Simulation summary

| formula | space group | system | functional | remark | result |
|---|---|---|---|---|---|
| Nb2Ni3 | No. 71 | - | MACE-MPA-0 (machine-learned potential) | - | lowest optical phonon at the zone centre (negative if imaginary) 66.43 cm⁻¹ |
| ScZnGa5 | No. 123 | - | HSE06 | - | lowest optical phonon at the zone centre (negative if imaginary) 55.31 cm⁻¹ |
| Lu2PdAg | P4/mmm | - | PBEsol | - | lowest optical phonon at the zone centre (negative if imaginary) 70.33 cm⁻¹ |
| AlBr2 | No. 12 | keeping the GaBr2 lattice | HSE06+D3 | - | lowest optical phonon at the zone centre (negative if imaginary) 27.34 cm⁻¹ |
| LaLu3O6 | Pmn21 | - | r2SCAN | - | lowest optical phonon at the zone centre (negative if imaginary) 48.34 cm⁻¹; mean electronic relative permittivity 4.572; long-wavelength refractive index (mean over directions) 2.138 |
| TiTa3Si2 | No. 42 | +1.5% equibiaxial strain in (001), other strain components zero | HSE06 | - | lowest optical phonon at the zone centre (negative if imaginary) 107.9 cm⁻¹ |
| Ga7P2As2Sb3 | No. 160 | - | PBEsol | - | lowest optical phonon at the zone centre (negative if imaginary) 29.92 cm⁻¹ |
| Ga5N4 | No. 166 | - | rVV10 | - | lowest optical phonon at the zone centre (negative if imaginary) 49.02 cm⁻¹ |
| SbInO3 | No. 161 | - | PBEsol | - | lowest optical phonon at the zone centre (negative if imaginary) 71.53 cm⁻¹; mean electronic relative permittivity 5.013; long-wavelength refractive index (mean over directions) 2.239; birefringence (extraordinary less ordinary index) -0.101 |
| Ga2Te5 | I4/m | +1.2% biaxial strain in the (001) plane | r2SCAN | - | lowest optical phonon at the zone centre (negative if imaginary) 69.47 cm⁻¹; mean lattice thermal conductivity at 300 K 2.595 W/(m K); lattice thermal conductivity across the c axis at 300 K 2.020 W/(m K); lattice thermal conductivity along the c axis at 300 K 3.746 W/(m K); mean lattice thermal conductivity at 300 K with a single isotope of each element 2.636 W/(m K) |
| CrFe4Co | No. 216 | - | PET-OMat-S (machine-learned potential) | - | lowest optical phonon at the zone centre (negative if imaginary) 70.91 cm⁻¹ |
| BeAg2SnS4 | I-42m | - | PBEsol | - | lowest optical phonon at the zone centre (negative if imaginary) 50.40 cm⁻¹; lattice thermal conductivity across the c axis at 300 K 1.450 W/(m K) |
| RhCu4Al5 | No. 123 | - | PET-OMat-S (machine-learned potential) | - | lowest optical phonon at the zone centre (negative if imaginary) 73.15 cm⁻¹ |
| Ag2HgGeSe3Te | No. 8 | at 1 GPa | PET-OMAD-S+D3(BJ) (machine-learned potential) | - | lowest optical phonon at the zone centre (negative if imaginary) 19.14 cm⁻¹ |
| Ga5As2Sb3 | No. 166 | keeping the In5As2Sb3 lattice | MACE-MPA-0 (machine-learned potential) | - | lowest optical phonon at the zone centre (negative if imaginary) -51.80 cm⁻¹ |
| W2TiMoTe8 | No. 156 | - | rVV10 | - | lowest optical phonon at the zone centre (negative if imaginary) 14.33 cm⁻¹ |
| TaNb2Au6Al3 | Cmmm | - | PBEsol | - | lowest optical phonon at the zone centre (negative if imaginary) 64.75 cm⁻¹ |
| SrMg4Sc | No. 216 | uniaxial [110] strain of +1.6% | PBEsol | - | lowest optical phonon at the zone centre (negative if imaginary) 105.6 cm⁻¹ |
| Ti2Pd2Zn2InAl | No. 115 | - | PBEsol | - | lowest optical phonon at the zone centre (negative if imaginary) 26.57 cm⁻¹ |
| InGaAl4N6 | No. 156 | - | PBEsol | - | lowest optical phonon at the zone centre (negative if imaginary) 68.98 cm⁻¹; mean electronic relative permittivity 5.333; mean lattice thermal conductivity at 300 K 91.10 W/(m K); lattice thermal conductivity across the c axis at 300 K 119.8 W/(m K); mean lattice thermal conductivity at 300 K with a single isotope of each element 93.32 W/(m K); long-wavelength refractive index (mean over directions) 2.309 |
| Ta6AgPd3 | No. 38 | - | EAM (force field) | - | lowest optical phonon at the zone centre (negative if imaginary) 55.17 cm⁻¹ |
| LuTaC2 | No. 166 | - | PBEsol | - | lowest optical phonon at the zone centre (negative if imaginary) 127.2 cm⁻¹; resistivity from phonons at 300 K (in the basal plane) 22.25 μΩ cm; resistivity from phonons at 300 K (along c) 18.38 μΩ cm; electron-phonon coupling constant λ 0.232; electrons' mean free path at 300 K 14.36 nm |
| CsRbLi2S2 | No. 99 | - | HSE06 | - | lowest optical phonon at the zone centre (negative if imaginary) 63.63 cm⁻¹ |
| Sn2S3Te | No. 164 | biaxial ε∥ = +1%, (0001) plane | r2SCAN+D3(BJ) | - | lowest optical phonon at the zone centre (negative if imaginary) 63.87 cm⁻¹ |
| MgZnCd2Te4 | No. 8 | biaxial ε∥ = +3%, (010) plane | PBEsol | - | lowest optical phonon at the zone centre (negative if imaginary) 32.86 cm⁻¹ |
| CaAuCuSi2 | No. 119 | - | HSE06 | - | lowest optical phonon at the zone centre (negative if imaginary) 88.78 cm⁻¹ |
| MgAs2O6 | No. 162 | uniaxial [11-20] strain of -0.8% | HSE06 | - | lowest optical phonon at the zone centre (negative if imaginary) 204.3 cm⁻¹ |
| LiHgBr3 | No. 12 | biaxial ε∥ = +0.5%, (001) plane | CHGNet 0.3.0+D3(BJ) (machine-learned potential) | - | lowest optical phonon at the zone centre (negative if imaginary) 15.70 cm⁻¹ |
| Rb2PdF3Cl | Amm2 | - | PBEsol | - | lowest optical phonon at the zone centre (negative if imaginary) 66.77 cm⁻¹; mean electronic relative permittivity 2.549; long-wavelength refractive index (mean over directions) 1.597 |
| B4PAsSb2 | No. 38 | biaxial ε∥ = +0.75%, (010) plane | PBEsol | - | lowest optical phonon at the zone centre (negative if imaginary) 94.02 cm⁻¹; mean lattice thermal conductivity at 300 K 152.9 W/(m K); mean lattice thermal conductivity at 300 K with a single isotope of each element 182.0 W/(m K) |
| hexagonal Mn3Ge | P63/mmc | -2.25% uniaxial strain along [0001] | HISS | doubtful | lowest optical phonon at the zone centre (negative if imaginary) 81.51 cm⁻¹ |
| TiSe2 (titanium diselenide) | No. 62 | - | r2SCAN | doubtful: it relaxed to a cell whose proportions differ from the given one's by over 8% | lowest optical phonon at the zone centre (negative if imaginary) 23.82 cm⁻¹ |